Calculations on substitutional carbon on the oxygen site adjacent to potassium in an interstitial position in low quartz (SiO2) (lowest-energy configuration for each charge state) with r2SCAN meta-GGA (remark: depends on the cell's size; not checked against measurements) yield a pressure coefficient of the energy separation from the VBM up to the (+1/0) level of -59 meV/GPa and a pressure coefficient of the depth of the (+1/0) charge transition level below the conduction band edge of 152 meV/GPa.
With DD-r2SCAN, we obtain for substitutional nitrogen on the oxygen site adjacent to a missing lanthanum atom in rhombohedral perovskite LaAlO3 (lowest-energy configuration for each charge state) (remark: rough, as the host's stress is far from linear; its two charges lie on unlike sites or axes; not checked against measurements) a pressure coefficient of the energy separation from the VBM up to the (+2/+1) level of -22 meV/GPa and a pressure coefficient of the depth of the (+2/+1) charge transition level below the conduction band edge of 13 meV/GPa.